cubic Cd7Sn (Fm-3m, No. 225), same cell size and shape as Ag7Sn; HSE06; density of states within about 0.2 eV of the Fermi level 0.275 states/eV per atom
tetragonal Ni2AuAl (P4/mmm, No. 123); rSCAN (remark: doubtful: the average over energy may be far from the value at the Fermi level itself, and can even change the other way); density of states within about 0.2 eV of the Fermi level 0.358 states/eV per atom
rhombohedral MnCo4Ga3 (R-3m, No. 166); LDA; density of states within about 0.2 eV of the Fermi level 0.549 states/eV per atom; spin polarisation near the Fermi level 46.45 %; largest spin moment on one atom 2.887 μB
W2GaC (R3m), -1.2% biaxial strain in the (0001) plane; rMS-RPBEl; density of states within about 0.2 eV of the Fermi level 0.612 states/eV per atom; mean Fermi velocity 4.056 10⁵ m/s; energy relative to the unstrained cell 1.837 meV/atom; mean in-plane stress, positive in tension -1.364 GPa
MoAs2 (C2/m); r2SCAN; density of states within about 0.2 eV of the Fermi level 0.328 states/eV per atom
CsCl-type VRu; MS1; density of states within about 0.2 eV of the Fermi level 1.536 states/eV per atom; mean Fermi velocity 3.289 10⁵ m/s
orthorhombic Sc3Mo (Immm, No. 71); rMS-RPBEl; density of states within about 0.2 eV of the Fermi level 1.157 states/eV per atom; mean Fermi velocity 2.100 10⁵ m/s
trigonal Rh2In2Sn (P-3m1, No. 164), -3% biaxial strain parallel to (0001); r2SCAN; density of states within about 0.2 eV of the Fermi level 0.373 states/eV per atom; mean in-plane stress, positive in tension -6.733 GPa
tetragonal Ni2AuCd (P4/mmm, No. 123), [100] axis strained uniaxially by +1%; r2SCAN; density of states within about 0.2 eV of the Fermi level 0.917 states/eV per atom; mean Fermi velocity 3.028 10⁵ m/s; energy relative to the unstrained cell 0.146 meV/atom; uniaxial stress, positive in tension 0.687 GPa
tetragonal Ba2TaO4 (I4/mmm, No. 139), under 4 GPa pressure; r2SCAN; density of states within about 0.2 eV of the Fermi level 0.290 states/eV per atom
Mo2RhCu (Pmmm); LDA; density of states within about 0.2 eV of the Fermi level 0.672 states/eV per atom; mean Fermi velocity 4.541 10⁵ m/s
tetragonal Al4Pb (I4/m, No. 87); HSE06; density of states within about 0.2 eV of the Fermi level 0.361 states/eV per atom
cubic AuAgCuZn (F-43m, No. 216); PBEsol; density of states within about 0.2 eV of the Fermi level 0.278 states/eV per atom; mean Fermi velocity 12.59 10⁵ m/s; shear modulus (Hill average) 25.06 GPa; Young's modulus (Hill average) 71.05 GPa; elastic constant C11 146.5 GPa; elastic constant C12 142.7 GPa
Au4Al3 (I4/mmm); BEEF-vdW; density of states within about 0.2 eV of the Fermi level 0.222 states/eV per atom
tetragonal ErTeF (P4/nmm, No. 129); WC; density of states within about 0.2 eV of the Fermi level 5.905 states/eV per atom; spin polarisation near the Fermi level -91.85 %; largest spin moment on one atom 2.516 μB
InB3P2As2 (Cm); rev-vdW-DF2; density of states within about 0.2 eV of the Fermi level 0.026 states/eV per atom
Au2Ag (I4/mmm), on the lattice of Au2In; PBEsol; density of states within about 0.2 eV of the Fermi level 0.277 states/eV per atom; mean Fermi velocity 11.86 10⁵ m/s; Drude plasma energy (mean over directions) 7.706 eV; Drude plasma energy (in the basal plane) 7.520 eV; Drude plasma energy (along c) 8.064 eV; resistivity times mean free path, ρλ (mean over directions) 10.53 10⁻¹⁶ Ω m²
tetragonal Zr5Zn (P4/mmm, No. 123); r2SCAN; density of states within about 0.2 eV of the Fermi level 1.231 states/eV per atom
orthorhombic BaSrZnGe (Amm2, No. 38), same cell size and shape as BaSrSnGe; MS-B86bl; density of states within about 0.2 eV of the Fermi level 0.733 states/eV per atom; mean Fermi velocity 2.272 10⁵ m/s
W2SiGe (Pmmm); vdW-DF-cx; density of states within about 0.2 eV of the Fermi level 0.666 states/eV per atom; mean Fermi velocity 6.416 10⁵ m/s
trigonal CoNiCuSn2 (P3m1, No. 156); HSE06; density of states within about 0.2 eV of the Fermi level 0.379 states/eV per atom
tetragonal Ti4Al (I4/m, No. 87); optB88-vdW; density of states within about 0.2 eV of the Fermi level 1.359 states/eV per atom
Ru5Pt3 (Amm2); BEEF-vdW; density of states within about 0.2 eV of the Fermi level 1.426 states/eV per atom
orthorhombic ScNi4Ga (Cmmm, No. 65); HSE06; density of states within about 0.2 eV of the Fermi level 0.358 states/eV per atom; shear modulus (Hill average) 69.55 GPa; Young's modulus (Hill average) 182.2 GPa; Poisson's ratio (Hill average) 0.309; longitudinal speed of sound in a polycrystal 5.839 km/s; transverse speed of sound in a polycrystal 3.067 km/s